Computed values

With vdW-DF3-opt2, we obtain for orthorhombic GeSiC [Imm2, #44] (uniaxially strained by +3% along [100], zero transverse strain) a computed band gap Eg of 0.00 eV.
With HLE17, we obtain for tetragonal platinum selenide (PtSe) [P4_2/mmc, #131] an average DOS within approximately ±0.4 eV of the Fermi level of 0.383 states/eV per atom.
With HSE, we obtain for monoclinic lutetium titanium oxide (Lu2Ti2O7) [C2/m, #12] (remark: without LO-TO splitting) a highest optical phonon frequency at Γ of 870 1/cm.
Calculations on monoclinic NaGaSe2O8 [C2/m, #12] with GGA-PBEsol yield a computed band gap Eg of 2.67 eV.